{"compound": "C11H9BrN2O2", "space_group": "P-1", "method": "r2SCAN+rVV10", "E_form [eV per atom]": -0.16}
{"compound": "Tl2YBiS4", "space_group": "P2/m", "method": "r2SCAN+rVV10", "6p orbital population per Bi atom (occupied states)": 2.1, "3p orbital population per S atom (occupied states)": 4.7, "mean energy of the filled sulfur 3p states measured from the valence band edge [eV]": -2.50}
{"compound": "K2Na3TlBr6", "space_group": "C2/m", "method": "HSE06", "computed smallest valence-to-conduction band separation at the same k-point [eV]": 4.61, "computed E_gap with SO coupling [eV]": 4.10, "computed direct band gap with SOC [eV]": 4.27}
{"compound": "Ba3PbF8", "space_group": "I4/mmm", "method": "r2SCAN", "energy separation ΔE to the next valence band [eV]": 1.17}
{"compound": "CeZr2F11", "space_group": "Ibam", "method": "r2SCAN+U", "total magnetic moment per atom [Bohr magnetons per atom]": 0.07}
{"compound": "Mg7Al10", "space_group": "R-3m", "method": "r2SCAN", "⟨V_Bader⟩(Mg) [Å3]": 8.7, "⟨V_Bader⟩(Al) [Å3]": 28.1}
{"compound": "LaMn3Ti4O12", "space_group": "Im-3", "method": "r2SCAN+U", "unscreened free-carrier plasma energy ħω_p [eV]": 1.61, "position of the lowest plasmon resonance [eV]": 0.92, "energy width of the transparent range above the plasmon [eV]": 0.85, "α_s (opaque sample) [%]": 81, "visible light transmission (VLT) through a 10 nm film [%]": 77, "average imaginary part of the interband relative permittivity (800–2500 nm)": 2.5}
{"compound": "MgZr5Ru6", "space_group": "Immm", "method": "r2SCAN", "E_form [eV per atom]": -0.64}